Q: What does PBEsol give for a (0001) slab of Ag4CuS2 (space group #166) (21.3 Å thick layer)?
A: The E_vac − EF is 4.59 eV.